Computed values

| compound | theory | remark | energy penalty for substitutional occupancy by N relative to its most stable state there [eV] | relative energy of interstitial N, referenced to the most stable N state there [eV] |
|---|---|---|---|---|
| N lattice diffusion in face-centred cubic Ag | RPBE | the same calculation in r2SCAN missed its lab check | 0.52 | 0.00 |